Simulation summary

1. Ta2NbWC4 (P-6m2), -3% biaxial strain in the (0001) plane: SCAN mean density of states in a window of roughly ±0.2 eV centred on E_F 0.594 states/eV per atom